According to PET-OMAD-S (machine-learned potential), Ba2Nb2O7 (space group C2/m, monoclinic) (remark: without LO-TO splitting) has a highest optical phonon frequency at Γ of 870 cm^-1.

At the HSE level, RuIr7 (space group Fm-3m, cubic) (remark: without LO-TO splitting) shows a highest optical phonon frequency at Γ of 211 cm^-1.